DFT results

Compound	Symmetry	System	Functional	Result
TiCrO₃	R32	(0001) biaxial strain, ε = +3%	PBE+U	largest spin moment on one atom 3.022 μB
Sn₆SSe₃Te₂	P3m1	-	DFT (PBEsol)	volume 27.3 Å³/atom
VCo2Ni13Ga4	P4/mmm	-	DFT (PBE)	lattice constant a 3.563 Å; lattice constant c 17.91 Å
Cd₄SSe₂Te	Pmm2	uniaxial strain ∥ [010]: +2%, transverse dimensions constant	Stillinger-Weber (force field)	energy relative to the unstrained cell 3.059 meV/atom; uniaxial stress, positive in tension 1.718 GPa